{"formula": "ZrIn2Ga", "sg": "I4/mmm", "case": "(100) surface plane, 8.2 Å film", "xc": "r2SCAN+SOC", "workfunction [eV]": 4.27}
{"formula": "Pt3Sn4", "sg": "C2/m", "case": "(110) surface plane, 8.0 Å film", "xc": "LDA", "workfunction [eV]": 4.75}
{"formula": "MgPt2Ni", "sg": "I4/mmm", "case": "(100) surface plane, 3.9 Å film", "xc": "r²SCAN", "workfunction [eV]": 4.23}
{"formula": "HfNb5C4", "sg": "C2/m", "case": "(100) surface plane, 6.6 Å film", "xc": "HSE06", "workfunction [eV]": 4.13}
{"formula": "Ru4Ni", "sg": "Immm", "case": "(001) surface, 13.1 Å film", "xc": "r2SCAN+rVV10", "workfunction [eV]": 4.55}
{"formula": "RuIrCo3", "sg": "Imm2", "case": "(010) surface, 5.3 Å film", "xc": "r²SCAN", "remark": "doubtful", "workfunction [eV]": 4.71}
{"formula": "Pt2Ni2Cu5Al", "sg": "C2", "case": "(100) surface plane, 4.2 Å film", "xc": "HISS", "workfunction [eV]": 5.02}
{"formula": "HfPt8", "sg": "I4/mmm", "case": "(100) surface plane, 8.4 Å film", "xc": "r²SCAN", "workfunction [eV]": 5.31}
{"formula": "Zr3C", "sg": "R-3m", "case": "(11-20) surface, 6.5 Å film", "xc": "HSE06", "workfunction [eV]": 3.04}
{"formula": "Hf5RuRh4", "case": "(110) film, about 9 Å thick, with Co for the outermost Rh", "xc": "HISS", "workfunction [eV]": 4.12}
{"formula": "PtPd3Ag2", "case": "thin (001)-oriented layer, about 8 Å thick (on the ordered crystal's own axes)", "xc": "HSE06", "workfunction [eV]": 4.81}
{"formula": "Hf2Ta2C3", "sg": "R3m", "case": "(11-20) surface plane, 8.0 Å film", "xc": "GGA-PBEsol", "workfunction [eV]": 3.54}
{"formula": "Ta10W", "sg": "C2/m", "case": "(001) surface plane, 12.3 Å film", "xc": "BEEF-vdW", "workfunction [eV]": 4.17}
{"formula": "NiPS", "sg": "P2_1/c", "case": "(110) surface plane, 7.7 Å film", "xc": "HSE06", "workfunction [eV]": 5.25}
{"formula": "PbTe2", "sg": "I4/mcm", "case": "(100) surface plane, 6.9 Å film", "xc": "r²SCAN", "remark": "doubtful", "workfunction [eV]": 4.85}
{"formula": "HfAgGe2", "sg": "P4/nmm", "case": "(100) surface plane, 5.8 Å film", "xc": "TASK", "workfunction [eV]": 4.10}
{"formula": "Au2GaTe3", "sg": "Cc", "case": "(010) surface plane, 19.7 Å film", "xc": "r2SCAN+SOC", "workfunction [eV]": 5.09}
{"formula": "IrCo2Cu2Al5", "sg": "C2/m", "case": "(010) surface plane, 8.0 Å film", "xc": "MS1", "workfunction [eV]": 4.64}
{"formula": "Hf3Zr3GaBi2", "sg": "P-62m", "case": "(10-10) surface plane, 19.7 Å film", "xc": "r2SCAN+rVV10+SOC", "workfunction [eV]": 3.73}
{"formula": "Ni2CuAl2", "sg": "R3m", "case": "(11-20) surface plane, 6.7 Å film", "xc": "HSE06", "workfunction [eV]": 4.38}
{"formula": "SrSn4", "sg": "Cmcm", "case": "(110) surface plane, 18.3 Å film", "xc": "HSE06", "workfunction [eV]": 3.32}
{"formula": "Fe2AlSi", "sg": "P4/mmm", "case": "(110) surface plane, 11.8 Å film", "xc": "GGA-PBEsol", "workfunction [eV]": 4.88}
{"formula": "AuBi", "case": "(001) film, about 12 Å thick, with Ag for the outermost Au", "xc": "HSE12s+SOC", "workfunction [eV]": 4.31}
{"formula": "Hf2Zr2NbN5", "sg": "I4mm", "case": "(110) surface plane, 9.0 Å film", "xc": "HSE06", "remark": "doubtful", "workfunction [eV]": 2.10}